{"formula": "IrSrSiGe2", "sg": "Fmm2", "xc": "DFT (LDA)", "remark": "doubtful: it includes the strain energy of another functional's geometry", "mixing energy relative to SrIrGe3 and SrIrSi3 in the I4mm structure [meV/atom]": 18.65}